At the HSE06 at r2SCAN's lattice level, silicon-site vanadium neighboring silicon-site magnesium in 4H-silicon carbide (polytype 4H, total charge Q = 0, local symmetry Cs) shows a ⟨d(Mg–C)⟩ (defect Mg, 4 neighbors, 96-site cell, 1 k-point) of 2.106 angstrom.